Compound	System	Method	Remark	(+6/+5) charge transition level above the a-InGaZnO4 VBM [eV]	(+6/0) charge transition level above the a-InGaZnO4 VBM [eV]
N substituting for O together with added H near the amorphous SiO2/amorphous InGaZnO4 interface (structural model 2)	1.5 Å into the amorphous InGaZnO4 from interface 1	r2SCAN	one site in one model; the glass itself may hold the carrier; the passivant doesn't stay bonded at the defect; a nearby site is lower; a lower state of another sort isn't counted; includes a wider rearrangement of the stack; an unsure charge correction; its depth differs with its charge; the same calculation in HSE06 missed its lab check	0.69	0.68